DFT results

ScInH$_{2}$F$_{2}$ (R3m) by vdW-DF-cx -> effective mass of electrons 0.30 m0
CsKY2Cd2N4 (I-42m) by PBEsol (remark: doubtful: the gap is so narrow that the bands may be inverted) -> effective mass of electrons 0.24 m0
ordered Al$_{0.25}$Ga$_{0.75}$N (Imm2) by PBE+D3(BJ) -> effective mass of electrons 0.18 m0
LaYLu2O6 (Pm), +2% uniaxial strain along [100], other dimensions held by revPBE -> effective mass of electrons 0.60 m0
Lu$_{2}$YSc$_{3}$O$_{9}$ (P3m1), (0001) biaxial strain, ε = -3% by PBEsol -> effective mass of electrons 1.25 m0
YScBN$_{3}$ (Pm) by PBE -> effective mass of electrons 0.69 m0
ScF3 (Pm-3m) by LDA (remark: doubtful) -> effective mass of electrons 1.50 m0
La5YO9 (R3), +1.2% biaxial strain in the (0001) plane by PBEsol -> effective mass of electrons 1.20 m0
PbGeTi2O6 (I4mm) by PBE+rVV10L (remark: doubtful) -> effective mass of electrons 1.26 m0
Y$_{2}$HfZrO$_{7}$ (Cm) by PBE -> effective mass of electrons 0.74 m0
HfGeO4 (R-3m), on the lattice of HfZrO4 by LAK -> effective mass of electrons 0.33 m0
Ga$_{4}$TeSe$_{2}$S (R3m) by PBE+D3(BJ) -> effective mass of electrons 0.12 m0
AuScO$_{3}$ (C2/c) by PBE -> effective mass of electrons 1.22 m0
CdSO4 (Cmcm, #63), in the MgSO4 lattice by LDA+U -> effective mass of electrons 0.44 m0
Li5AlN2Te (P4/mmm) by LDA -> effective mass of electrons 0.24 m0
GeC3O8 (C2), +3% uniaxial strain along [100] by LDA -> effective mass of electrons 0.90 m0
2H-WSe2 (P63/mmc) by LDA -> effective mass of electrons 0.43 m0
K$_{2}$TeBr$_{3}$I$_{3}$ (R3m) by PBEsol (remark: doubtful) -> effective mass of electrons 0.30 m0
Pb$_{2}$HfSnO$_{6}$ (P4/mmm) by PBE -> effective mass of electrons 0.28 m0
vacancy-ordered double perovskite K2TiCl6 (Fm-3m), +0.8% uniaxial strain along [110] by PBEsol (remark: doubtful) -> effective mass of electrons 2.09 m0
BeCd$_{2}$HgSe$_{4}$ (Pmm2) by PBEsol -> effective mass of electrons 0.06 m0
Ge3HfO8 (Immm) by PBE -> effective mass of electrons 0.24 m0
ScGaO3 (R3c), -3% uniaxial strain along [0001], other dimensions held by PBE -> effective mass of electrons 0.54 m0
low quartz (silica), uniaxial strain ∥ [0001]: +3%, transverse dimensions constant by PBE -> effective mass of electrons 0.51 m0; vs experimental value: SiO2 (amorphous): electron mass = 0.5 m_e (film, tunnelling effective mass, thermally grown thin oxide, Fowler-Nordheim tunnelling)
Lu$_{2}$InGaO$_{6}$ (P-3m1) by vdW-DF-C09 -> effective mass of electrons 0.21 m0
ordered SnS$_{1.25}$Se$_{0.75}$ (Pm) by PBE (remark: doubtful) -> effective mass of electrons 0.33 m0
CaLuScTe2Se2 (P2/m) by PBEsol (remark: doubtful) -> effective mass of electrons 0.32 m0
GeSi2O6 (C222), at 12 GPa by PBEsol -> effective mass of electrons 0.55 m0
CdZnTe2 (R3m), -2.4% biaxial strain in the (0001) plane by WC -> effective mass of electrons 0.05 m0
AlB$_{2}$N$_{3}$ (Fmm2) by rev-vdW-DF2 -> effective mass of electrons 0.50 m0
6H-silicon carbide, uniaxial strain ∥ [11-20]: +1%, transverse dimensions constant by GLLB-SC (remark: doubtful: the k-points may have missed a band edge, or a crossing of bands) -> effective mass of electrons 0.50 m0; vs experimental value: unstrained SiC (6H, P63mc): electron mass = 0.69 m_e
KLiPdBr$_{4}$ (Pmmm) by LDA -> effective mass of electrons 0.57 m0